Simulation summary

Sc₂Al₃BN₆ (R3) (+2% (0001) biaxial strain) was studied in SOGGA, where its electron effective mass equals 1.11 electron masses.

ordered Mg₀.₂₅Zn₀.₇₅S₀.₆₂₅Se₀.₃₇₅ (P3m1) was studied in r2SCANh, where its theoretical smallest direct gap equals 2.752 eV.

scandium bismuth ruthenium oxide (ScBi₃Ru₂O₉) (C2/m) (under 10 GPa pressure) was studied in SevenNet-0 (machine-learned potential), where its volume equals 13 Å³ per atom.

Within PET-OMat-S+D3(BJ) (machine-learned potential), lithium silver tantalum selenide (LiAg₂TaSe₄) (I-4) (-4.5% uniaxial strain parallel to [100]) is found to have an energy relative to the unstrained cell of 3.153 meV/atom and a uniaxial stress, positive in tension of -0.867 GPa.

KH₂PO₃Se (Cm) was studied in PBEsol+D3(BJ), where its theoretical smallest direct gap equals 3.974 eV.

Within rVV10, InSbS3 (P3m1) is found to have an elastic constant C33 of 47.42 GPa, an elastic constant C44 of 10.33 GPa and a Poisson's ratio (Hill average) of 0.349.

Within AM05, the Ce-Li-In compound CeLi₂In (Fm-3m) is found to have a density of states within about 0.2 eV of the Fermi level of 2.775 states/eV per atom, a mean Fermi velocity of 0.501 10⁵ m/s, a spin polarisation near the Fermi level of 88.67 % and a largest spin moment on one atom of 0.842 μB.

orthorhombic BeSiN2 (Pna21) (-0.75% biaxial strain in the (001) plane) was studied in PET-OMAD-S (machine-learned potential), where its energy relative to the unstrained cell equals 1.777 meV/atom and its mean in-plane stress, positive in tension equals -4.573 GPa.

Within GGA-PBEsol, Ag6AlSn3 (Cm) (on the lattice of Ag6AlGa3) (remark: doubtful) is found to have a density of states within about 0.2 eV of the Fermi level of 0.304 states/eV per atom.

Within mBEEF, the Fe-Ni compound FeNi (Pmma) (lattice parameters set to FePd values) is found to have a density of states within about 0.2 eV of the Fermi level of 0.789 states/eV per atom, a mean Fermi velocity of 3.422 10⁵ m/s, a spin polarisation near the Fermi level of -63.73 % and a largest spin moment on one atom of 3.186 μB. In experiments on unstrained Fe0.5Ni0.5 (alloy, Fm-3m), the ordered moment is 2.6 μB (for Fe, neutron diffraction and magnetometry).

Within SevenNet-0 (machine-learned potential), Cs₃SeO₄F (I4/mcm) is found to have a bulk modulus of 20 GPa.

Within HSE06+D3, C₁₆H₄F₆P₂Se₂ (P-1) (under 1.5 GPa pressure) is found to have a lattice constant a of 3.783 Å, a lattice constant b of 6.013 Å, a lattice constant c of 15.96 Å, a density of 2.461 g/cm³, a mean distance to the nearest neighbour of 1.345 Å and a shortest distance from C to its first shell of neighbours of 1.078 Å.